Simulation summary

crystal	case	method	remark	log10 of the prefactor of the reaction from the adsorbed state in s⁻¹ (250 °C)	log10 of the rate constant of the reaction from the adsorbed state in s⁻¹ (250 °C)
clean W(110)	reaction Hf(NEtMe)4 → Hf(NEtMe)3* + NEtMe* (Hf(NEtMe)4 = tetrakis(ethylmethylamido)hafnium) at a full inhibitor layer of bis(dimethylamino)dimethylsilane (bound by SiMe2(NMe2)2 → SiC4H12N* + C2H6N*; 1.3 per nm²), 10 Pa gas pressure, 1.48 nm² cell	transition-state theory on r2SCAN+rVV10	not checked against measurements; an unconfirmed saddle; the inhibitors move aside, over an unknown barrier; the top may be a constrained point on the way into the layer; with estimated vibrations	9.6	-13.9